DFT results

r2SCAN+rVV10 with HSE06 band edges gives the LiO(0001) [P6₃/mmc]/CuGaSe₂(101) [I-42d] heterointerface a valence band step from CuGaSe₂ to LiO of -0.552 eV and a conduction band step from CuGaSe₂ to LiO of 2.45 eV.